First-principles data

[PET-OMAD-S (machine-learned potential)] monoclinic ordered Ga0.25Al0.75As (Cm): V/N = 23 A^3/atom
[PBE] tetragonal Cs2Sn2Cl3Br3 (P4mm), uniaxial [100] strain of +0.8%: strain energy per atom = 0.271 meV per atom, uniaxial stress σ (positive in tension) = 0.331 GPa
[SevenNet-l3i5 (machine-learned potential)] InLiO (P-42m): formation energy from the elements = -1.0 eV atom⁻¹
[PBE+U] Mn3Sn2O9 (Cc): magnetic moment = 0.6 Bohr magnetons per atom
[PET-MAD-S 1.6 (machine-learned potential)] ZrI2, sheet: formation energy from the elements = -1.2 eV atom⁻¹
[rVV10] cubic indium fluoride InF (Fm-3m): hole effective mass (harmonic mean over directions) = 0.258 m₀
[PET-OMat-S (machine-learned potential)] monoclinic manganese cobalt nickel boride MnCo2NiB2 (Cm): Voigt–Reuss–Hill shear modulus = 108.4 GPa, Hill-averaged Young's modulus = 279.7 GPa, VRH Poisson's ratio = 0.290, vL (polycrystal) = 6.810 km s⁻¹, transverse acoustic velocity vT in polycrystalline form = 3.706 km s⁻¹, Debye temperature derived from elastic moduli = 594.5 K
[MACE-MPA-0 (machine-learned potential)] hexagonal IrRhCu6 intermetallic (P-6m2): V/N = 13 A^3/atom
[PBEsol] 21R-SiC, uniaxial [0001] strain of +0.75%: theoretical lowest direct bandgap = 2.837 eV [observed: unstrained SiC (3C, F-43m): smallest direct gap 6.0 eV (298 K)]
[SevenNet-0 (machine-learned potential)] tetragonal TaNb2Ru3 intermetallic (P4/mmm), -3.6% isotropic strain within the (100) plane: strain energy per atom = 1.994 meV per atom, direction-averaged in-plane stress σip (positive for tension) = -0.611 GPa
[PBE] Ta2O5 (Pmmn), -0.75% biaxial strain in the (100) plane: a = 3.893 Å, b-axis length = 13.03 Å, c-axis lattice parameter = 3.876 Å, D_calc = 7.465 g/cm^3, average nearest-neighbor distance = 1.945 Å, minimum first-shell coordination distance d_min of Ta = 1.908 Å [observed: unstrained Ta2O5 (rhombic): density 8.2 g/cm³]
[PBEsol] Zn2SnSiO6 (R3), +1.2% biaxial strain in the (0001) plane: V/N = 10 A^3/atom
[PBEsol] orthorhombic Ga2AlSbAs2 (Imm2): theoretical bandgap = 0.4 eV
[PBE] monoclinic Fe2Co2Ni intermetallic (C2/m), at 2.5 GPa: theoretical bandgap = 0.0 eV
[SevenNet-l3i5 (machine-learned potential)] orthorhombic ordered Zr0.25Ti0.75Si (Pmmm) (remark: without LO-TO splitting): ω_max(Γ) = 345 cm-1
[MACE-MPA-0 (machine-learned potential)] cubic titanium oxide TiO2 (Fd-3m), +2.4% isotropic strain within the (001) plane: strain energy per atom = 4.347 meV per atom, direction-averaged in-plane stress σip (positive for tension) = 1.206 GPa
[WC] trigonal hafnium tungsten silicide HfWSi (P3m1): V/N = 18 A^3/atom
[HSE06@PBE] zinc-blende Si0.5Ge0.5 (F-43m), at 4 GPa: theoretical lowest direct bandgap = 3.278 eV
[MACE-MPA-0+D3(BJ) (machine-learned potential)] monoclinic TiSiN2O (Cc) (remark: doubtful: it relaxed to a cell whose proportions differ from the given one's by over 8%; without LO-TO splitting): ω_max(Γ) = 929 cm-1
[r2SCAN+rVV10] monoclinic barium strontium titanium oxide BaSrTi2O6 (Cm): theoretical bandgap = 2.5 eV [observed: Ba0.5Sr0.5TiO3 (alloy, Pm-3m): optical gap 3.2 eV (film, spin-coated at 8000 rpm on Si(100), annealed 850 C, reflectance Tauc plot)]
[WC] orthorhombic MgBi2 intermetallic (Cmcm): electronic DOS in a window of about ±0.2 eV centered on the Fermi energy = 0.527 states/eV per atom
[r2SCAN] CsSnClIBr (P4/mmm), +1.2% uniaxial strain along [100]: effective mass of electrons = 0.11 m₀
[GFN1-xTB (tight binding)] zinc-blende GaAs (F-43m), -1.5% biaxial strain in the (110) plane: lowest zone-centre optic mode frequency (negative when imaginary) = 215.6 cm-1
[PBE] rock-salt LaSb, +1% isotropic strain within the (001) plane (remark: doubtful): electronic DOS in a window of about ±0.2 eV centered on the Fermi energy = 0.132 states/eV per atom